| crystal | system | theory | remark | result |
|---|---|---|---|---|
| Al–Y co-doped polar o-phase ZrO₂ (Pca2_1) with Al on 3.12% and Y on 3.12% of cation sites, compensated by vacancies on 1.56% of O sites | stress-free, one quasi-random Zr30AlYO63 cell | r²SCAN+rVV10 | - | mean BEC of Al 3.12 e; mean BEC of Zr 5.34 e; mean BEC of Y 4.00 e; mean BEC of O -2.65 e |
| wurtzite AlN alloyed with Mg and Si at 8.33% and 8.33% of the cation sites, respectively | (0001) film at -3% biaxial strain, one quasi-random Al40Mg4Si4N48 cell | r²SCAN+rVV10 | - | average Z*_Born(Al) for directions perpendicular to c 2.53 e; mean Z*zz of Al (z ∥ c) 2.67 e; average Z*_Born(Mg) for directions perpendicular to c 1.81 e; mean Z*zz of Mg (z ∥ c) 1.92 e; average Z*_Born(Si) for directions perpendicular to c 3.08 e; mean Z*zz of Si (z ∥ c) 3.22 e |
| wurtzite AlN with 33.3% Sc on the cation sublattice | (0001) film at -2% biaxial strain, one quasi-random Al32Sc16N48 cell | r²SCAN+rVV10 | - | average Z*_Born(Al) for directions perpendicular to c 2.62 e; mean Z*zz of Al (z ∥ c) 2.74 e; average Z*_Born(Sc) for directions perpendicular to c 3.03 e; mean Z*zz of Sc (z ∥ c) 3.17 e; average Z*_Born(N) for directions perpendicular to c -2.76 e; mean Z*zz of N (z ∥ c) -2.88 e |
| wurtzite-structure AlN with an overall cation-site B fraction of 8.33% and the dopants placed only in every other basal plane | stress-free, Al44B4N48 cell | r²SCAN+rVV10 | - | average Z*_Born(Al) for directions perpendicular to c 2.53 e; mean Z*zz of Al (z ∥ c) 2.70 e; average Z*_Born(B) for directions perpendicular to c 2.36 e; mean Z*zz of B (z ∥ c) 2.33 e; average Z*_Born(N) for directions perpendicular to c -2.52 e; mean Z*zz of N (z ∥ c) -2.67 e |
| wurtzite AlN with 25% Y on the cation sublattice | stress-free, one quasi-random Al36Y12N48 cell | r²SCAN+rVV10 | - | average Z*_Born(Al) for directions perpendicular to c 2.60 e; mean Z*zz of Al (z ∥ c) 2.70 e; average Z*_Born(Y) for directions perpendicular to c 3.20 e; mean Z*zz of Y (z ∥ c) 3.39 e; average Z*_Born(N) for directions perpendicular to c -2.75 e; mean Z*zz of N (z ∥ c) -2.87 e |
| wurtzite AlN with 8.33% Sc on the cation sublattice | (0001) film at -3% biaxial strain, one quasi-random Al44Sc4N48 cell | r²SCAN+rVV10 | - | average Z*_Born(Al) for directions perpendicular to c 2.54 e; mean Z*zz of Al (z ∥ c) 2.68 e; average Z*_Born(Sc) for directions perpendicular to c 3.00 e; mean Z*zz of Sc (z ∥ c) 3.09 e; average Z*_Born(N) for directions perpendicular to c -2.58 e; mean Z*zz of N (z ∥ c) -2.71 e |
| tetragonal (P42/nmc) phase of Hf₀.₅Zr₀.₅O₂ doped with Al on 6.25% of cation sites, with 1.56% of the O sites vacant for charge compensation | clamped to the polar phase's (001) plane at 0% biaxial strain, in its own lowest orientation, one quasi-random Hf15Zr15Al2O63 cell | r²SCAN+rVV10 | the tetragonal cell is distorted, and is tetragonal only on average; the atoms moved further after the cell was relaxed, which leaves some stress | mean BEC of Al 3.24 e; mean BEC of Hf 5.15 e; mean BEC of Zr 5.32 e; mean BEC of O -2.60 e |
| wurtzite Al₀.₆₇Sc₀.₃₃N alloyed with Mg at 2.08% of the metal sites and O at 2.08% of the non-metal sites | stress-free, one quasi-random Al31Sc16MgN47O cell | r²SCAN+rVV10 | - | average Z*_Born(Al) for directions perpendicular to c 2.63 e; mean Z*zz of Al (z ∥ c) 2.76 e; average Z*_Born(Sc) for directions perpendicular to c 3.00 e; mean Z*zz of Sc (z ∥ c) 3.25 e; average Z*_Born(Mg) for directions perpendicular to c 1.87 e; mean Z*zz of Mg (z ∥ c) 2.00 e |
| tetragonal P42/nmc phase of HfO₂ with 6.25% of its cations replaced by Al, one adjacent cation plane after another along the c axis of the polar phase, and 1.56% of its O atoms removed for charge neutrality | stress-free, Hf30Al2O63 cell | r²SCAN+rVV10 | the tetragonal cell is distorted, and is tetragonal only on average | mean BEC of Al 3.12 e; mean BEC of Hf 5.17 e; mean BEC of O -2.56 e |
| P42/nmc-phase Hf₀.₅Zr₀.₅O₂ with 6.25% Al and 3.12% Si cation substitution, compensated by vacancies on 1.56% of the O sites | stress-free, one quasi-random Zr15Hf14Al2SiO63 cell | r²SCAN+rVV10 | the tetragonal cell is distorted, and is tetragonal only on average | mean BEC of Al 3.26 e; mean BEC of Hf 5.19 e; mean BEC of Zr 5.29 e; mean BEC of Si 3.51 e; mean BEC of O -2.57 e |
| tetragonal (P42/nmc) phase of ZrO₂ doped with Al on 6.25% of cation sites, with 1.56% of the O sites vacant for charge compensation | clamped to the polar phase's (111) plane at +2% biaxial strain, in its own lowest orientation, one quasi-random Zr30Al2O63 cell | r²SCAN+rVV10 | the tetragonal cell is distorted, and is tetragonal only on average | mean BEC of Al 3.21 e; mean BEC of Zr 5.33 e; mean BEC of O -2.64 e |
| wurtzite Al0.67Sc0.33N with Ga on 16.7% of the cation sites | (0001) film at +1% biaxial strain, one quasi-random Al24Sc16Ga8N48 cell | r²SCAN+rVV10 | - | average Z*_Born(Al) for directions perpendicular to c 2.65 e; mean Z*zz of Al (z ∥ c) 2.75 e; average Z*_Born(Sc) for directions perpendicular to c 3.00 e; mean Z*zz of Sc (z ∥ c) 3.32 e; average Z*_Born(Ga) for directions perpendicular to c 2.67 e; mean Z*zz of Ga (z ∥ c) 2.89 e |
| wurtzite AlN with Gd on 33.3% of the cation sites | (0001) film at -1% biaxial strain, one quasi-random Al32Gd16N48 cell | r²SCAN+rVV10 | - | average Z*_Born(Al) for directions perpendicular to c 2.63 e; mean Z*zz of Al (z ∥ c) 2.74 e; average Z*_Born(Gd) for directions perpendicular to c 3.23 e; mean Z*zz of Gd (z ∥ c) 3.35 e; average Z*_Born(N) for directions perpendicular to c -2.83 e; mean Z*zz of N (z ∥ c) -2.94 e |
| wurtzite AlN alloyed with Li and Ta at 16.7% and 16.7% of the cation sites, respectively | stress-free, one quasi-random Al32Li8Ta8N48 cell | r²SCAN+rVV10 | - | average Z*_Born(Al) for directions perpendicular to c 2.65 e; mean Z*zz of Al (z ∥ c) 2.88 e; average Z*_Born(Li) for directions perpendicular to c 0.91 e; mean Z*zz of Li (z ∥ c) 0.99 e; average Z*_Born(Ta) for directions perpendicular to c 4.23 e; mean Z*zz of Ta (z ∥ c) 5.38 e |
| Al–Sc co-doped polar o-phase Hf₀.₅Zr₀.₅O₂ (Pca2_1) with Al on 6.25% and Sc on 6.25% of cation sites, compensated by vacancies on 3.12% of O sites | stress-free, one quasi-random Hf14Zr14Al2Sc2O62 cell | r²SCAN+rVV10 | a more distorted form of the stress-free polar phase is lower | mean BEC of Al 3.36 e; mean BEC of Hf 5.18 e; mean BEC of Zr 5.28 e; mean BEC of Sc 3.88 e; mean BEC of O -2.59 e |
| monoclinic (P21/c) HfO2 with Al on 12.5% of the cation sites and compensating vacancies on 3.12% of the O sites, with the dopants filling adjacent cation planes in turn, normal to the polar phase's a axis | stress-free, Hf28Al4O62 cell | r²SCAN+rVV10 | - | mean BEC of Al 3.31 e; mean BEC of Hf 5.04 e; mean BEC of O -2.49 e |
| ZrO₂:Al (Pca2₁, 6.25% cation-site substitution, 1.56% of O sites vacant for charge balance) | stress-free, one quasi-random Zr30Al2O63 cell | r²SCAN+rVV10 | - | mean BEC of Al 3.37 e; mean BEC of Zr 5.33 e; mean BEC of O -2.64 e |
| Al–Gd co-doped polar o-phase ZrO₂ (Pca2_1) with Al on 6.25% and Gd on 6.25% of cation sites, compensated by vacancies on 3.12% of O sites | stress-free, one quasi-random Zr28Al2Gd2O62 cell | r²SCAN+rVV10 | a more distorted form of the stress-free polar phase is lower | mean BEC of Al 3.29 e; mean BEC of Zr 5.29 e; mean BEC of Gd 4.05 e; mean BEC of O -2.63 e |
| wurtzite AlN alloyed with Sr and Sn at 8.33% and 8.33% of the cation sites, respectively | stress-free, one quasi-random Al40Sr4Sn4N48 cell | r²SCAN+rVV10 | - | average Z*_Born(Al) for directions perpendicular to c 2.57 e; mean Z*zz of Al (z ∥ c) 2.69 e; average Z*_Born(Sr) for directions perpendicular to c 2.29 e; mean Z*zz of Sr (z ∥ c) 2.36 e; average Z*_Born(Sn) for directions perpendicular to c 3.22 e; mean Z*zz of Sn (z ∥ c) 3.56 e |
| wurtzite Al₀.₆₇Sc₀.₃₃N with 2.08% Lu on the cation sublattice | stress-free, one quasi-random Al31Sc16LuN48 cell | r²SCAN+rVV10 | - | average Z*_Born(Al) for directions perpendicular to c 2.64 e; mean Z*zz of Al (z ∥ c) 2.77 e; average Z*_Born(Sc) for directions perpendicular to c 3.00 e; mean Z*zz of Sc (z ∥ c) 3.26 e; average Z*_Born(Lu) for directions perpendicular to c 2.78 e; mean Z*zz of Lu (z ∥ c) 2.86 e |
| P42/nmc-phase Hf₀.₅Zr₀.₅O₂ with 12.5% Al and 6.25% Si cation substitution, compensated by vacancies on 3.12% of the O sites | stress-free, one quasi-random Hf13Zr13Al4Si2O62 cell | r²SCAN+rVV10 | the tetragonal cell is distorted, and is tetragonal only on average | mean BEC of Al 3.21 e; mean BEC of Hf 5.10 e; mean BEC of Zr 5.20 e; mean BEC of Si 3.67 e; mean BEC of O -2.49 e |
| wurtzite AlN alloyed with Zn and Hf at 16.7% and 16.7% of the cation sites, respectively | (0001) film at -1% biaxial strain, one quasi-random Al32Zn8Hf8N48 cell | r²SCAN+rVV10 | - | average Z*_Born(Al) for directions perpendicular to c 2.63 e; mean Z*zz of Al (z ∥ c) 2.75 e; average Z*_Born(Zn) for directions perpendicular to c 1.81 e; mean Z*zz of Zn (z ∥ c) 1.95 e; average Z*_Born(Hf) for directions perpendicular to c 3.64 e; mean Z*zz of Hf (z ∥ c) 4.02 e |
| wurtzite AlN alloyed with B and Y at 12.5% and 12.5% of the cation sites, respectively | stress-free, one quasi-random Al36B6Y6N48 cell | r²SCAN+rVV10 | - | average Z*_Born(Al) for directions perpendicular to c 2.59 e; mean Z*zz of Al (z ∥ c) 2.72 e; average Z*_Born(Y) for directions perpendicular to c 3.33 e; mean Z*zz of Y (z ∥ c) 3.40 e; average Z*_Born(B) for directions perpendicular to c 2.23 e; mean Z*zz of B (z ∥ c) 2.44 e |
| wurtzite Al0.75Sc0.25N with Zr on 12.5% of the cation sites and compensating vacancies on 4.17% of the cation sites | stress-free, one quasi-random Al28Sc12Zr6N48 cell | r²SCAN+rVV10 | - | average Z*_Born(Al) for directions perpendicular to c 2.68 e; mean Z*zz of Al (z ∥ c) 2.82 e; average Z*_Born(Zr) for directions perpendicular to c 3.94 e; mean Z*zz of Zr (z ∥ c) 4.51 e; average Z*_Born(Sc) for directions perpendicular to c 3.07 e; mean Z*zz of Sc (z ∥ c) 3.40 e |
| wurtzite Al₀.₆₇Sc₀.₃₃N with 16.7% La on the cation sublattice | (0001) film at -3% biaxial strain, one quasi-random Al24Sc16La8N48 cell | r²SCAN+rVV10 | - | average Z*_Born(Al) for directions perpendicular to c 2.68 e; mean Z*zz of Al (z ∥ c) 2.72 e; average Z*_Born(Sc) for directions perpendicular to c 3.12 e; mean Z*zz of Sc (z ∥ c) 3.31 e; average Z*_Born(La) for directions perpendicular to c 3.91 e; mean Z*zz of La (z ∥ c) 3.98 e |
| monoclinic (P21/c) ZrO₂ with Al on 12.5% and Ti on 6.25% of cation sites and compensating vacancies on 3.12% of O sites | stress-free, one quasi-random Zr26Al4Ti2O62 cell | r²SCAN+rVV10 | - | mean BEC of Al 3.36 e; mean BEC of Zr 5.21 e; mean BEC of Ti 4.73 e; mean BEC of O -2.56 e |
| wurtzite polymorph of AlN with P substituting for 2.08 of every 100 anions | stress-free, Al48PN47 cell | r²SCAN+rVV10 | - | average Z*_Born(Al) for directions perpendicular to c 2.53 e; mean Z*zz of Al (z ∥ c) 2.70 e; average Z*_Born(N) for directions perpendicular to c -2.55 e; mean Z*zz of N (z ∥ c) -2.71 e; average Z*_Born(P) for directions perpendicular to c -1.64 e; mean Z*zz of P (z ∥ c) -1.94 e |
| tetragonal P42/nmc ZrO₂ with Al and V substituting 9.38% and 9.38% of the cations, respectively | stress-free, one quasi-random Zr26Al3V3O64 cell | r²SCAN+rVV10 | the tetragonal cell is distorted, and is tetragonal only on average; the cell is held, and may deform if free | mean BEC of Al 3.32 e; mean BEC of Zr 5.42 e; mean BEC of V 5.39 e; mean BEC of O -2.61 e |
| polar orthorhombic (Pca21) HfO₂ with Al on 6.25% of the cation sites and Nb on 6.25% of the cation sites | (001) film at -2% biaxial strain, one quasi-random Hf28Al2Nb2O64 cell | r²SCAN+rVV10 | - | mean BEC of Al 3.42 e; mean BEC of Hf 5.21 e; mean BEC of Nb 6.08 e; mean BEC of O -2.58 e |
| monoclinic (P21/c) HfO₂ with Al on 6.25% and Si on 3.12% of cation sites and compensating vacancies on 1.56% of O sites | stress-free, one quasi-random Hf29Al2SiO63 cell | r²SCAN+rVV10 | - | mean BEC of Al 3.37 e; mean BEC of Hf 5.07 e; mean BEC of Si 3.70 e; mean BEC of O -2.50 e |
| wurtzite AlN with 41.7% In on the cation sublattice | stress-free, one quasi-random Al28In20N48 cell | r²SCAN+rVV10 | - | average Z*_Born(Al) for directions perpendicular to c 2.58 e; mean Z*zz of Al (z ∥ c) 2.73 e; average Z*_Born(In) for directions perpendicular to c 2.73 e; mean Z*zz of In (z ∥ c) 2.89 e; average Z*_Born(N) for directions perpendicular to c -2.64 e; mean Z*zz of N (z ∥ c) -2.79 e |
| wurtzite AlN with 16.7% La on the cation sublattice | (0001) film at -1% biaxial strain, one quasi-random Al40La8N48 cell | r²SCAN+rVV10 | - | average Z*_Born(Al) for directions perpendicular to c 2.60 e; mean Z*zz of Al (z ∥ c) 2.72 e; average Z*_Born(La) for directions perpendicular to c 3.83 e; mean Z*zz of La (z ∥ c) 4.00 e; average Z*_Born(N) for directions perpendicular to c -2.80 e; mean Z*zz of N (z ∥ c) -2.93 e |